First-principles data

With r2SCAN, we obtain for the strontium gallium germanide SrGaGe in P63mc, #186 an E_f of -0.63 eV per atom.

Calculations on the palladium ruthenium fluoride PdRuF7 in P-1, #2 with r2SCAN+rVV10 yield an E_f of -1.75 eV per atom.

Calculations on the strontium ruthenium hydride Sr2RuH6 in Fm-3m, #225 with PBE yield an E_f of -0.59 eV per atom.

With r2SCAN, we obtain for the scandium vanadium hydride ScVH4 in P4/mmm, #123 an E_f of -0.50 eV per atom.

With r2SCAN, we obtain for the lithium scandium zirconium sulfide Li5Sc2Zr3S10 in P3m1, #156 an E_f of -1.79 eV per atom.

With r2SCAN, we obtain for NiAlO2 in P63/mmc (no spin) an E_f of -2.22 eV per atom.

With r2SCAN, we obtain for the chromium fluoride CrF2 in I4/mmm, #139 an E_f of -2.52 eV per atom. In experiments on CrF2 (P21/c), the formation enthalpy is -181 kcal/mol, or -2.616 eV/atom (single crystal, 298 K).

With HSEsol, we obtain for the mercury thorium selenide HgThSe2 in Amm2, #38 an E_f of -1.31 eV per atom.

With HSEsol, we obtain for Rb2Au3Tl intermetallic in Pmma, #51 an E_f of -0.21 eV per atom.

With r2SCAN, we obtain for Mn2Fe2AuZn intermetallic in P4/nmm, #129 an E_f of -0.08 eV per atom.

With r2SCAN+U, we obtain for the manganese iron fluoride MnFeF5 in C2/m, #12 an E_f of -2.73 eV per atom.

With r2SCAN+rVV10, we obtain for the strontium copper scandium telluride SrCuScTe3 in Cmcm, #63 an E_f of -1.31 eV per atom.